Q: What does r2SCAN with HSE06 band edges give for the Vac_N defect in tetragonal ordered CaGe0.5Si0.5N2 [I-4] (remark: further charges may be stable)?
A: The transition level above valence band (+3/+2) is 0.76 eV, the transition level below conduction band (+3/+2) is 4.24 eV, the transition level above valence band (+2/+1) is 0.99 eV, the transition level below conduction band (+2/+1) is 4.02 eV, the transition level above valence band (+1/0) is 3.14 eV and the transition level below conduction band (+1/0) is 1.87 eV.

Q: What does DFT (r2SCAN) give for an orthorhombic TaCrP(001) slab [Pnma] (outermost layer Cr, subsurface P)?
A: The tensile surface stress averaged over directions is 2.4 N/m.

Q: What does DFT (r2SCAN) give for a cubic Mg4Ir7As6(110) slab [Im-3m] (outermost layer 2 Ir, subsurface 2 As)?
A: The work function is 4.83 eV.

Task: estimate the DFT (r2SCAN) result for the (10-10) surface of Ba3Sc2WO9 [P-3m1] (ending in half a plane of O over BaSc).
Answer: outer atoms move out from slab middle (O) 0.33 Å

Task: estimate the r2SCAN with HSE06 band edges result for N on O's site in BaAl4O7 [Pnma] (site 8d at 0.19 0.53 0.15, in the growth that favours it most).
Answer: formation energy with Fermi level at valence band top (charge +3) -1.18 eV, formation energy with Fermi level at valence band top (charge +2) -0.52 eV, formation energy with Fermi level at valence band top (charge 0) 2.31 eV and formation energy with Fermi level at valence band top (charge -1) 4.75 eV

Task: estimate the hybrid DFT (HSE06) result for the Sn_Zn defect in tetragonal ordered ZnSn0.5Si0.5As2 [I-4] (site 2a at 0 0 0).
Answer: transition level above valence band (+2/+1) 1.27 eV, transition level below conduction band (+2/+1) 0.09 eV, transition level above valence band (+1/0) 1.32 eV and transition level below conduction band (+1/0) 0.04 eV

Task: estimate the r2SCAN+rVV10 result for a neutral In vacancy in BiInS [C2/m] (In-rich).
Answer: defect formation energy 1.79 eV

Q: What does r2SCAN+rVV10 with HSE06 band edges give for the Li_Cd defect in orthorhombic Cs2CdSn3Se8 [P2_12_12_1] (remark: further charges may be stable)?
A: The zero phonon line (electron capture at charge 0) is 1.19 eV, the relaxation energy (electron capture at charge 0) is 0.81 eV, the mean phonon energy (electron capture at charge 0) is 16 meV, the lower bound on the Huang Rhys factor (electron capture at charge 0) is 49.9 and the classical barrier to nonradiative capture (electron capture at charge 0) is 0.05 eV.

Q: What does PBE0 give for the (B_N + C_N) complex in h-BN (remark: B_N(+1) may not be converged)?
A: The binding energy (positive if they attract) (B_N(+1) + C_N(0) → B_N–C_N(+1)) is 2.01 eV.

Q: What does r2SCAN+rVV10 give for a tetragonal AgTe2Se(112) slab [I4mm] (outermost layer TeSe, subsurface AgTe)?
A: The work function is 4.81 eV.

Q: What does DFT (r2SCAN) give for an orthorhombic CaPtP(001) slab [Pmc2_1] (outermost layer Ca, subsurface P and, on the other side, outermost layer Ca, subsurface Pt)?
A: The mean surface energy is 1.41 J/m² and the mean tensile surface stress averaged over directions is 0.6 N/m.

Task: estimate the hybrid DFT (HSE06) result for Ga on Al's site next to Mg on Al's site in α-Al2O3 [R-3c] (remark: some electrons of Ga_Al–Mg_Al(-3) may be the host's own; some electrons of Ga_Al(-2) may be the host's own).
Answer: binding energy (positive if they attract) (Fermi level at the conduction band's bottom) -0.73 eV

Q: What does r2SCAN+rVV10 with HSE06 band edges give for the La_Ca defect in monoclinic BaCa5Te6 [C2/m] (site 4g at 0 0.33 0, in the growth that favours it most) (remark: further charges may be stable)?
A: The formation energy with Fermi level at valence band top (charge +1) is -1.67 eV and the formation energy with Fermi level at valence band top (charge 0) is 0.55 eV.

Q: What does r2SCAN+rVV10 give for a tetragonal ordered CdSn0.5Si0.5As2(101) slab [I-4] (outermost layer As, subsurface Cd)?
A: The work function is 5.02 eV.

Q: What does PBE0 give for the (Mg_Si + H_i) complex in α-quartz SiO2 [P3_221] (remark: the host may rearrange around Mg_Si–H_i(+2); the host may rearrange around Mg_Si–H_i(+1))?
A: The transition level above valence band (+2/+1) is 0.79 eV.

Q: What does r2SCAN with HSE06 band edges give for substitutional terbium on the silver site in maricite-type VMgAgO4 (at the chemical potentials of the host's decomposition phases) (remark: further charges may be stable)?
A: The formation energy with Fermi level in mid gap is 2.72 eV.

Task: estimate the hybrid DFT (HSE06) result for the Nb_Zr defect in rhombohedral SrZr4(AsO4)6 [R-3] (site 6c at 0 0 0.36).
Answer: transition level above valence band (+1/-1) 4.05 eV, transition level below conduction band (+1/-1) 2.35 eV, transition level above valence band (-1/-3) 4.91 eV and transition level below conduction band (-1/-3) 1.50 eV

Q: What does r2SCAN+rVV10 give for an orthorhombic Cd3TeSe2(100) slab [Fdd2] (outermost layer Cd, subsurface CdTeSe2)?
A: The surface energy is 0.43 J/m2.

Q: What does DFT (r2SCAN) give for the (110) surface of DyFe4Al8 [I4/mmm] (ending in 2 Fe over 2 Al and, on the other side, ending in 2 Al over 2 Al and DyFe2)?
A: The mean surface energy is 1.99 J/m² and the mean tensile surface stress averaged over directions is 0.8 N/m.

Q: What does r2SCAN+rVV10 with HSE06 band edges give for the Co_Sb defect in antimonselite (Sb2Se3) (site 4c at 0.36 0.25 0.96)?
A: The transition level above valence band (+1/0) is 0.11 eV, the transition level below conduction band (+1/0) is 1.29 eV, the transition level above valence band (0/-1) is 0.46 eV, the transition level below conduction band (0/-1) is 0.95 eV, the transition level above valence band (-1/-2) is 1.35 eV and the transition level below conduction band (-1/-2) is 0.06 eV.

Task: estimate the hybrid DFT (HSE06) result for a monoclinic MgHg2Te3(010) slab [Cc] (outermost layer Hg2Te2, subsurface MgHgTe2, from the bulk band edges).
Answer: electron affinity 4.60 eV

Q: What does hybrid DFT (HSE06) give for an Aurivillius-phase BaBi2Nb2O9(102) slab (outermost layer NbO3, subsurface Bi, from the bulk band edges)?
A: The ionization energy is 5.26 eV.

Q: What does DFT (r2SCAN) give for a random substitutional alloy of Ca0.754Sr0.246O [Fm-3m]?
A: The mean nearest neighbour distances (Ca–O) is 2.43 Å and the mean nearest neighbour distances (Sr–O) is 2.51 Å.

Q: What does RPA+ on HSE06's orbitals give for a Schottky pair in RbF (rock-salt)?
A: The formation energy (far apart and fully charged) is 2.32 eV.

Q: What does hybrid DFT (HSE06) give for the (010) surface of CaCrO3 [Pnma] (ending in O over Cr, from the bulk band edges)?
A: The electron affinity is 5.16 eV.

Task: estimate the DFT (r2SCAN) result for a hexagonal Ir6Sn5B2(11-20) slab [P-62m] (outermost layer Sn2B2, subsurface 4 Ir).
Answer: work function 4.60 eV

Q: What does r2SCAN with HSE06 band edges give for the F_Se defect in monoclinic ordered AgGaSe0.5S1.5 [C2] (in the growth that favours it most)?
A: The formation energy with Fermi level at valence band top (charge +1) is 0.18 eV and the formation energy with Fermi level at valence band top (charge -1) is 3.30 eV.

Task: estimate the r2SCAN with HSE06 band edges result for the Vac_Ti defect in triclinic Cs3LiTi7O16 [P1] (site 1a at 0.2 0.1 0.62).
Answer: unpaired electrons (charge -2) 0.00 and unpaired electrons (charge -4) 0.00

Q: What does hybrid DFT (HSE06) give for a triclinic SrCr2(P2O7)2(-112) slab [P-1] (outermost layer O, subsurface a half layer of O and O, from the bulk band edges)?
A: The electron affinity is 4.53 eV.

Task: estimate the r2SCAN with HSE06 band edges result for the Vac_O defect in monoclinic DyMoO4Cl [C2/m] (site 4i at 0.46 0 0.2, in the growth that favours it most) (remark: further charges may be stable).
Answer: formation energy with Fermi level at valence band top (charge +2) -2.68 eV, formation energy with Fermi level at valence band top (charge +1) -0.28 eV and formation energy with Fermi level at valence band top (charge 0) 2.88 eV

Task: estimate the r2SCAN with HSE06 band edges result for the Nb_Zr defect in orthorhombic Ca2ZrO4 [Pbam].
Answer: zero phonon line (hole capture at charge 0) 3.92 eV, relaxation energy (hole capture at charge 0) 1.21 eV, mean phonon energy (hole capture at charge 0) 67 meV, lower bound on the Huang Rhys factor (hole capture at charge 0) 18.0, classical barrier to nonradiative capture (hole capture at charge 0) 1.52 eV and emission peak if radiative (hole capture at charge 0) 2.71 eV

Task: estimate the r2SCAN+U+rVV10 result for a triclinic RbTiBr3(011) slab [P-1] (outermost layer RbBr, subsurface 2 Br, from the bulk band edges).
Answer: electron affinity 2.01 eV